Computed values

Sr2PtAg3Sn4 in P-4m2 by r2SCAN => unscreened plasma energy of free electrons 5.11 eV, least unscreened plasma energy over polarisations 3.03 eV, lowest plasmon 11.40 eV, plasmonic quality −ε1/ε2 at 633 nm 0.82, sunlight absorbed by an opaque piece 36 %, daylight through a 10 nm film 47 %
Mg-Ni-Al compound MgNi6Al5 in Immm, #71 by r2SCAN => unscreened plasma energy of free electrons 6.48 eV, least unscreened plasma energy over polarisations 6.17 eV, lowest plasmon 17.70 eV, plasmonic quality −ε1/ε2 at 633 nm 0.01, sunlight absorbed by an opaque piece 37 %, daylight through a 10 nm film 42 %